First-principles data

With r²SCAN, we obtain for Zr2Pd2CuAu3 (P21/m) a density of 12.92 g/cc, a cohesive energy of 4.82 eV atom⁻¹ and an electronic density of states at the Fermi level N(EF) of 0.451 per eV per atom.

With r²SCAN, we obtain for TaNb2Re3 (Cmmm) a density of 15.79 g/cc, an energy relative to competing phases of 1 meV atom⁻¹, a cohesive energy of 7.65 eV atom⁻¹ and an electronic density of states at the Fermi level N(EF) of 0.22 per eV per atom.

With r2SCAN+rVV10, we obtain for Ba3Ga2N4 (Pnna) a density of 6.24 g/cc, an energy relative to competing phases of -30 meV atom⁻¹ and a cohesive energy of 4.34 eV atom⁻¹. As measured, it has a density of 6.148 g/cm³ (orthorhombic, calculated from X-ray cell).

With r²SCAN, we obtain for YFeSi (P4/nmm) a density of 5.20 g/cc, an energy relative to competing phases of 53 meV atom⁻¹ and an electronic density of states at the Fermi level N(EF) of 0.34 per eV per atom.